Formula & Case & Theory & Peak restoring force on F [eV/Å] & Displacement of F along the outward surface normal at the maximum restoring force [Å] & Polar emission angle as the F comes clear of the surface [deg] & Lateral kinetic energy of the F atom as it clears the surface [eV] & Substrate kinetic energy as the fluorine atom escapes from the surface [eV] & max atomic displacement (slab atoms, at the time of F escape) [Å] \\
\hline
F/Al(110) at a coverage of 4.4 atoms/nm² & recoil ejection of F from the surface, outermost F coordinated to 1 Al of the surface, one run after a 8.506 eV kick straight out along the normal, lateral cell area 0.90 nm², 0 K & r2SCAN molecular dynamics & 4.37 & 0.54 & 20 & 0.18 & 0.58 & 0.60 \\